Computed values

(2×1)-reconstructed Si(100) surface with one Si–OH and one Si–H per dimer, all Si–OH on the same side of the row, C atom (in C3H6O2; bonded to 2 H and 2 C) of reacted EtCOOH (inserted into a surface Si-Si bond), 0.85 nm⁻² coverage by r2SCAN ΔSCF on r2SCAN+rVV10 geometries (remark: not checked against measurements; other products may be lower) → core-level C 1s binding-energy shift (relative to C bonded to 2 H and 2 C in gaseous EtCOOH) -1.94 eV, initial-state part of the C 1s shift (relative to C bonded to 2 H and 2 C in gaseous EtCOOH) -0.20 eV, final-state (screening) part of the C 1s shift (relative to C bonded to 2 H and 2 C in gaseous EtCOOH) -1.74 eV
surface-hydroxylated m-ZrO2(-111) (4.5 OH_br/nm²), C atom (in C2H5S; bonded to 3 H and C) of reacted EtSH (split into C2H5S (on Zr) and H (on O)), 0.75 nm⁻² coverage by HSE06 ΔSCF on r2SCAN+rVV10 geometries (remark: not checked against measurements; other products may be lower) → C 1s core-level shift vs. C bonded to 3 H and C in gaseous EtSH -1.60 eV